| compound | space group | theory | remark | formation energy from the elements [eV atom⁻¹] |
|---|---|---|---|---|
| Mg2ZnN2 | I4/mmm | PET-OMat-S (machine-learned potential) | - | -0.52 |
| Ca₂SbPSe₆ | Fm3̄m | PBE | - | -0.45 |
| TaTi₄CN₄ | Imm2 | r2SCAN | doubtful: it includes the strain energy of another functional's geometry | -1.63 |
| Sn₂Cu₃Ag₃ | Amm2 | PBEsol | - | 0.02 |
| V₂CaBa₃O₉ | P6₃/mmc | PBE+U | - | -3.01 |
| K2HgBiF6 | Fm-3m | revTPSS | doubtful: it includes the strain energy of another functional's geometry | -2.13 |
| Ta₃HfSi₂Ge₂ | Pm | PET-MAD-S 1.6 (machine-learned potential) | - | -0.40 |
| Zn₄Sc | I4/mmm | LDA | - | -0.20 |
| SnAl₂ZnO₆ | P3̄m1 | SevenNet-l3i5+D3(BJ) (machine-learned potential) | - | -2.17 |
| TiAl₂BaO₆ | R32 | r2SCAN | doubtful: it includes the strain energy of another functional's geometry | -2.96 |
| ScYO₃ | Pnma | PBEsol | doubtful: it includes the strain energy of another functional's geometry | -3.64 |
| Ag₂Na₃F₅ | R3̄m | revPBE+D3(BJ) | - | -2.14 |